According to r2SCAN+U, Fe3OF5 [Cmmm] has a pressure derivative of the band gap of -6.9 meV/GPa, a calculated band gap volume deformation potential of 0.85 eV, a calculated volume deformation potential of the minimum direct band gap of 0.94 eV, a log-log slope of magnetic moment versus volume of 0.06 and a bulk modulus of 122 GPa.
According to r2SCAN, iridarsenite (IrAs2) [P2_1/c] has a pressure derivative of the band gap of 7.6 meV/GPa, a calculated band gap volume deformation potential of -1.27 eV, a calculated volume deformation potential of the minimum direct band gap of -3.74 eV and a bulk modulus of 167 GPa.
According to r2SCAN+U, CoNiCa2Si4O12 [C2] has a pressure derivative of the band gap of -7.9 meV/GPa, a calculated band gap volume deformation potential of 0.92 eV, a calculated volume deformation potential of the minimum direct band gap of 0.92 eV, a log-log slope of magnetic moment versus volume of 0.01 and a bulk modulus of 117 GPa.
According to r2SCAN, MgCa2O3 [P-3m1] has a pressure derivative of the band gap of -4.9 meV/GPa, a calculated band gap volume deformation potential of 0.63 eV and a bulk modulus of 129 GPa.
According to r2SCAN, AlLu3O6 [Cmc2_1] has a pressure derivative of the band gap of 23.2 meV/GPa, a calculated band gap volume deformation potential of -3.83 eV and a bulk modulus of 165 GPa.
According to r2SCAN, Ti4CdCu3O12 [Im-3] has a pressure derivative of the band gap of -0.8 meV/GPa, a calculated band gap volume deformation potential of 0.19 eV, a calculated volume deformation potential of the minimum direct band gap of 0.29 eV, a log-log slope of magnetic moment versus volume of 0.23 and a bulk modulus of 232 GPa.
According to r2SCAN+U+rVV10, CrP5O15 [Pc] has a pressure derivative of the band gap of -118 meV/GPa, a calculated band gap volume deformation potential of 1.18 eV, a calculated volume deformation potential of the minimum direct band gap of 1.09 eV, a log-log slope of magnetic moment versus volume of 0.25 and a bulk modulus of 10.0 GPa.
At the r2SCAN level, SnIrCoTi [F-43m] shows a pressure derivative of the band gap of 2.4 meV/GPa, a calculated band gap volume deformation potential of -0.47 eV, a calculated volume deformation potential of the minimum direct band gap of -0.25 eV, a log-log slope of magnetic moment versus volume of 0.15 and a bulk modulus of 195 GPa.
At the r2SCAN level, SrMgBiH [P4/nmm] shows a pressure derivative of the band gap of -68.7 meV/GPa, a calculated band gap volume deformation potential of 2.34 eV and a bulk modulus of 34.1 GPa.
At the r2SCAN level, PtSiSb [Pbca] shows a pressure derivative of the band gap of 3.8 meV/GPa, a calculated band gap volume deformation potential of -0.51 eV, a calculated volume deformation potential of the minimum direct band gap of -0.76 eV and a bulk modulus of 134 GPa.
According to r2SCAN+rVV10, AgSb2F12 [P-1] has a pressure derivative of the band gap of -29.3 meV/GPa, a calculated band gap volume deformation potential of 0.68 eV, a calculated volume deformation potential of the minimum direct band gap of 0.61 eV, a log-log slope of magnetic moment versus volume of -0.03 and a bulk modulus of 23.3 GPa.
According to r2SCAN+U+rVV10, FrVOCl4 [C2] has a pressure derivative of the band gap of -12.3 meV/GPa, a calculated band gap volume deformation potential of 0.16 eV, a calculated volume deformation potential of the minimum direct band gap of 0.14 eV and a bulk modulus of 12.8 GPa.
According to r2SCAN+rVV10, InAgGeS4 [I-4] has a pressure derivative of the band gap of 69.7 meV/GPa, a calculated band gap volume deformation potential of -2.51 eV, a calculated volume deformation potential of the minimum direct band gap of -0.11 eV and a bulk modulus of 36.0 GPa.
At the r2SCAN level, LiYbC2N4 [Pbcn] shows a pressure derivative of the band gap of 3.2 meV/GPa, a calculated band gap volume deformation potential of -0.13 eV, a calculated volume deformation potential of the minimum direct band gap of -0.13 eV, a log-log slope of magnetic moment versus volume of 0.00 and a bulk modulus of 42.4 GPa.
At the r2SCAN+rVV10 level, C11H14BrNO3S [P-1] shows a pressure derivative of the band gap of -78.3 meV/GPa, a calculated band gap volume deformation potential of 0.86 eV, a calculated volume deformation potential of the minimum direct band gap of 0.61 eV and a bulk modulus of 11.0 GPa.
According to r2SCAN+rVV10, Au2AgF8 [P-1] has a pressure derivative of the band gap of -53.5 meV/GPa, a calculated band gap volume deformation potential of 1.86 eV, a log-log slope of magnetic moment versus volume of 0.26 and a bulk modulus of 34.8 GPa.